{"compound": "AlNi4", "space_group": "Imma", "method": "DFT (r2SCAN)", "mean Bader charge on nickel atoms [e]": -0.50, "mean Bader charge on aluminum atoms [e]": 2.01}
{"compound": "AsBr6LiTl2", "space_group": "R-3", "method": "r2SCAN+rVV10", "mean Bader charge on lithium atoms [e]": 0.91, "mean Bader charge on thallium atoms [e]": 0.74, "mean Bader charge on arsenic atoms [e]": 1.09, "mean Bader charge on bromine atoms [e]": -0.58}
{"compound": "AgBa4O12Zr3", "space_group": "Im-3m", "method": "DFT (r2SCAN)", "mean Bader charge on silver atoms [e]": 1.38, "mean Bader charge on barium atoms [e]": 1.59, "mean Bader charge on zirconium atoms [e]": 2.61, "mean Bader charge on oxygen atoms [e]": -1.30}
{"compound": "Ta5VW6", "space_group": "Immm", "method": "DFT (r2SCAN)", "mean Bader charge on tantalum atoms [e]": 0.67, "mean Bader charge on vanadium atoms [e]": 0.83, "mean Bader charge on tungsten atoms [e]": -0.70}
{"compound": "GaHfRuSc", "space_group": "P4mm", "method": "DFT (r2SCAN)", "mean Bader charge on scandium atoms [e]": 1.49, "mean Bader charge on hafnium atoms [e]": 1.40, "mean Bader charge on ruthenium atoms [e]": -1.73, "mean Bader charge on gallium atoms [e]": -1.17}
{"compound": "RbCa2NpBr8", "space_group": "P2/m", "method": "r2SCAN+U", "mean Bader charge on rubidium atoms [e]": 0.84, "mean Bader charge on calcium atoms [e]": 1.59, "mean Bader charge on neptunium atoms [e]": 2.02, "mean Bader charge on bromine atoms [e]": -0.76}
{"compound": "C19H12N2O2S", "space_group": "P-1", "method": "r2SCAN+rVV10", "mean Bader charge on carbon atoms [e]": 0.02, "mean Bader charge on hydrogen atoms [e]": 0.07, "mean Bader charge on oxygen atoms [e]": -0.50, "mean Bader charge on nitrogen atoms [e]": -0.53, "mean Bader charge on sulfur atoms [e]": 0.78}
{"compound": "Os2P2Yb", "space_group": "I4/mmm", "method": "DFT (r2SCAN)", "mean Bader charge on ytterbium atoms [e]": 1.48, "mean Bader charge on osmium atoms [e]": -0.41, "mean Bader charge on phosphorus atoms [e]": -0.34}